Calculated properties

WPd$_{8}$ (No. 139)
functional: EAM (force field)
lowest optical phonon at the zone centre (negative if imaginary): 99.91 cm⁻¹

SrTaIr$_{2}$Al (No. 119)
functional: PET-OMat-S (machine-learned potential)
lowest optical phonon at the zone centre (negative if imaginary): 114.4 cm⁻¹

Mg$_{2}$Hf$_{2}$Ti (No. 139)
functional: DFT-PBEsol
lowest optical phonon at the zone centre (negative if imaginary): 73.65 cm⁻¹

ZrPt$_{5}$Zn$_{4}$ (No. 123)
functional: PET-OMAD-S (machine-learned potential)
lowest optical phonon at the zone centre (negative if imaginary): 43.71 cm⁻¹

MgCdZn$_{3}$Te$_{5}$ (No. 160)
functional: DFT-PBEsol
lowest optical phonon at the zone centre (negative if imaginary): 22.58 cm⁻¹

Ta6Nb (C2/m)
functional: SevenNet-l3i5 (machine-learned potential)
lowest optical phonon at the zone centre (negative if imaginary): 71.02 cm⁻¹

Na$_{2}$TiNi$_{2}$S$_{4}$ (No. 12)
functional: DFT-PBEsol
lowest optical phonon at the zone centre (negative if imaginary): 93.15 cm⁻¹

Y5Pd4Ga (P4/mmm)
functional: DFT-PBEsol
lowest optical phonon at the zone centre (negative if imaginary): 39.99 cm⁻¹